DFT results

| crystal | symmetry | system | functional | remark | result |
|---|---|---|---|---|---|
| Al monomer at a step with a close-packed edge row on Al(100) | - | - | transition-state theory on RPBE with r2SCAN+rVV10's prefactor | the same calculation in r2SCAN+rVV10 missed its lab check on barriers; the prefactor is assumed, and may be tenfold off | rate per path of descending the step by exchange (25 °C) 3.2e+07 s⁻¹; rate per path of descending the step by exchange (100 °C) 4e+08 s⁻¹; rate per path of descending the step by exchange (250 °C) 6.9e+09 s⁻¹; rate per path of descending the step by exchange (400 °C) 3.3e+10 s⁻¹ |
| 3C-SiC | F-43m | Mn on Si's site, in its lowest form at each charge | DD-r2SCAN | not checked against measurements | transition level above valence band (+1/0) 1.33 eV; pressure coefficient of the transition level's height above the valence band (+1/0) 12 meV/GPa; pressure coefficient of the transition level's depth below the conduction band (+1/0) -13 meV/GPa |
| rutile TiO2 with 1 La for Ti and 1 P for Ti in 8 formula units | - | lowest arrangement found, stress-free, space group P1, the ideal rutile cell's axes a ≤ b | DFT (LDA) | not checked against measurements; the rutile cell is partly reconstructed; undoped rutile TiO2 comes out much too soft; includes local shifts around the defects | mean polar displacement of Ti along a 0.028 Å; mean polar displacement of Ti along b 0.057 Å; mean polar displacement of Ti along c 0.070 Å; ionic polarization from formal charges 49.6 μC/cm² |
| underdense amorphous InGaZnO₄ of density 5.24 g/cm³ | - | O atom (neighbours Ga at 1.83 Å (which has 4 O), Ga at 1.83 Å (4 O), In at 2.20 Å (6 O)), defect-free, quenched sample 3, 1 eV broadening, energy scale calibrated to ZnO's measured peak | r2SCAN with half a core hole | such values missed their lab check; a learned potential made the glass | onset of the O K-edge absorption (where the cross-section reaches 0.25 Mb) 532.89 eV; centroid of the O K-edge absorption (over 528 to 548 eV) 539.01 eV; peak energy of the O K-edge absorption (1st of 3 peaks) 535.4 eV; peak energy of the O K-edge absorption (2nd of 3 peaks) 537.6 eV; peak energy of the O K-edge absorption (3rd of 3 peaks) 541.4 eV |
| gas-phase reaction Mo(OMe)6 + NH3 → Mo(NH2)(OMe)5 + MeOH | - | - | PBE0-D3(BJ) | not checked against measurements; the barrier from the reactants' complex may be much higher | activation enthalpy at 298 K (one step, from separated reactants) 78.7 kJ/mol; activation entropy at 298 K and 1 bar (one step, from separated reactants) -184 J/(mol K) |
| zinc-blende GaAs | - | diffusion of Ga-site B via Ga vacancies, path: the lowest for long-range travel, charge -3 | DFT-HSE06 | the same calculation in r2SCAN missed its lab check | migration volume (positive if pressure raises the barrier) 13.0 Å³; slope of the migration barrier with tensile biaxial strain in the (001) plane (minimum over orientations) -87 meV/%; slope of the migration barrier with tensile biaxial strain in the (001) plane (maximum over orientations) -45 meV/%; slope of the migration barrier with tensile strain under uniaxial stress along [110] (minimum over orientations) -84 meV/%; slope of the migration barrier with tensile strain under uniaxial stress along [110] (maximum over orientations) -2 meV/% |
| orthorhombic Ta₃N₅ | - | Mo replacing Ta, on the 8f site with 6 N neighbours at a mean 2.09 Å | DD-RSH-CAM | less sure for a partly filled d or f shell | transition level above valence band (+1/0) 1.67 eV; transition level below conduction band (+1/0) 0.63 eV; transition level above valence band (0/-1) 1.93 eV; transition level below conduction band (0/-1) 0.37 eV |
| α-Al2O3 | R-3c | C on Al's site next to interstitial O, charge +2, spin 1/2, about C1 symmetry | PBEsol on HSE06 geometries | - | net spin on all the Al atoms 0.00 electrons; net spin on all the C atoms 0.00 electrons; net spin on all the O atoms 1.00 electrons |